DFT results

Within HSE06@PBE, GaAl4As5 in Imm2 (+1% uniaxial strain along [001], other dimensions held) is found to have a computed direct gap Eg,dir of 2.135 eV.